Crystal & Space group & Case & Theory & Remark & Result \\
\hline
MnCa$_{3}$AsF$_{5}$ & #186 & - & r²SCAN+U & - & magnetic moment 0.00 μB per atom \\
Ti$_{2}$AlN$_{3}$ & #160 & - & r2SCAN & - & formation energy -1.77 eV/atom \\
RuBaI$_{6}$ & #162 & - & r2SCAN & - & V/N 48.1 Å³ per atom \\
Ca2ZrS4 & Pnma & - & r²SCAN+rVV10 & - & bulk elastic modulus 65 GPa \\
NbLaBaO$_{5}$ & #194 & - & r2SCAN & - & magnetic moment 0.00 μB per atom \\
C$_{16}$H$_{8}$N$_{4}$Se & #4 & - & HSE06 & - & calculated direct gap E$_{g}$^dir 0.82 eV \\
FeCaTe$_{2}$ & #166 & - & r2SCAN & - & formation energy -0.81 eV/atom \\
YCa$_{2}$P & #129 & - & r2SCAN & - & magnetic moment 0.12 μB per atom \\
Ta$_{2}$FeMnSr$_{2}$Ba$_{2}$O$_{12}$ & #115 & - & r2SCAN & - & ρ 7.11 g/cm^3; energy above the lowest-energy combination of other phases 22 meV/atom; E$_{coh}$ per atom 6.24 eV/atom \\
Ba2Mn2O5 & C2 & (11-2) surface & r2SCAN & may be polar & surface energy σ 0.99 J/m2 \\
Fe$_{6}$TaP$_{4}$ & #187 & - & r2SCAN & - & shear modulus 98 GPa; E 244 GPa \\
Ni$_{2}$CuO$_{4}$ & #2 & - & r²SCAN+U+rVV10 & - & largest atom-resolved magnetic moment 1.02 μ_B; magnetisation μ$_{0M}$ 0.00 T; energy by which FM order is favored over the best competing order -34 meV per magnetic atom \\
Cr$_{4}$ScLuSi$_{4}$ & #123 & - & PBEsol & - & ρ 6.04 g/cm^3; energy above the lowest-energy combination of other phases 146 meV/atom; D(E$_{F}$) 0.35 per eV per atom \\
SrCuAsF7 & P-1 & - & r2SCAN & - & ρ 4.15 g/cm^3; E$_{coh}$ per atom 4.17 eV/atom \\
Nb2V5MnSiB4 & P4cc & - & r2SCAN & - & ρ 6.49 g/cm^3; energy above the lowest-energy combination of other phases 66 meV/atom; E$_{coh}$ per atom 5.99 eV/atom; D(E$_{F}$) 0.37 per eV per atom \\
IrGdO$_{3}$ & #14 & - & r2SCAN & - & largest atom-resolved magnetic moment 6.86 μ_B; magnetisation μ$_{0M}$ 0.00 T; energy by which FM order is favored over the best competing order -3.9 meV per magnetic atom \\